Computed values

Task: estimate the r2SCAN ΔSCF on r2SCAN+rVV10 geometries result for a surface Si atom (bonded to 3 Si, and to N of the adsorbate; 0.4 Å below the adsorbate-free surface's top heavy atom; one of 2 alike) beside intact adsorbed Hf(NEtMe)4 on unpassivated silicon (100) in the p(2×2) tilted-dimer structure (coverage 0.42 × 10¹⁴ cm⁻²) (remark: its lab check passed, but had no case like this).
Answer: Si 2p3/2 BE (vs. E_vac of the adsorbate-free surface, one-point calibration to experiment) 104.69 eV, XPS chemical shift of Si 2p3/2 from the substrate component 0.44 eV, initial-state contribution to the Si 2p3/2 core-level shift relative to the substrate peak 0.30 eV and final-state contribution to the Si 2p3/2 core-level shift relative to the substrate peak 0.14 eV

Q: What does r2SCAN ΔSCF on r2SCAN+rVV10 geometries give for a Si atom (in H2ISi; bonded to 2 H and I, and to N of the surface) of reacted SiH2I2 (split into H2ISi (on N and Si) and I (on Si)) on clean β-Si3N4(0001) surface (coverage 0.67 × 10¹⁴ cm⁻²) (remark: its lab check passed, but had no case like this; the surface is metastable, as it has a lower form; other products may be lower)?
A: The Si 2p3/2 BE (vs. E_vac of the adsorbate-free surface, one-point calibration to experiment) is 107.27 eV, the XPS chemical shift of Si 2p3/2 from the substrate component is 0.46 eV, the initial-state contribution to the Si 2p3/2 core-level shift relative to the substrate peak is 0.48 eV and the final-state contribution to the Si 2p3/2 core-level shift relative to the substrate peak is -0.02 eV.